Computed values

Ni2CuAl (space group #123) / r2SCAN / D(E) averaged from about 0.2 eV below to about 0.2 eV above E_F 0.248 states/eV per atom / G_Hill 87.06 GPa / VRH Young's modulus 226.1 GPa / stiffness matrix element C11 273.2 GPa / stiffness matrix element C12 118.0 GPa / stiffness matrix element C13 167.3 GPa